HfIr2Zn (Fm-3m, No. 225), gallium substitutional on zinc, on 1 of 8 sublattice sites
functional: PBEsol
remark: doubtful
density of states within about 0.4 eV of the Fermi level: 0.411 states/eV per atom